Simulation summary

We ran r2SCAN+rVV10 on the (001) surface of Pb4SnTe5 in I4/mmm and found that its surface energy is 0.3 J/m². We ran r2SCAN meta-GGA on Ga₇ReB₈F₃₂(100) surface in P1 and found that its surface energy is 0.1 J/m². We ran r2SCAN meta-GGA on the (631) surface of W5Mo4 in I4/mmm and found that its surface energy is 3.4 J/m². When Ga₂Mg₅Ba(010) surface in Immm is calculated with r2SCAN meta-GGA, the surface energy is 0.7 J/m².